According to DFT-r2SCAN, orthorhombic AuCo4Cu5Ca2Ge4O24 (P222) has a theoretical density of 6.70 g/cc, a decomposition energy ΔE_d (compound minus competing phases) of 54 meV per atom and a cohesion energy of 4.65 eV atom⁻¹. According to DFT-r2SCAN, palmierite-type Sr3P2O8 has a theoretical density of 4.52 g/cc, a decomposition energy ΔE_d (compound minus competing phases) of -48 meV per atom and a cohesion energy of 5.84 eV atom⁻¹. In the lab, it shows a density of 4.53 g/cm³ (trigonal). According to r2SCAN+U+rVV10, orthorhombic TiSbO2 (Cmc21) has a theoretical density of 5.49 g/cc, a decomposition energy ΔE_d (compound minus competing phases) of 51 meV per atom and a DOS(E_F) of 0.20 per eV per atom. At the DFT-r2SCAN level, tetragonal Al3NiMn2 (P4/mmm) shows a theoretical density of 5.28 g/cc, a cohesion energy of 4.08 eV atom⁻¹ and a DOS(E_F) of 0.458 per eV per atom.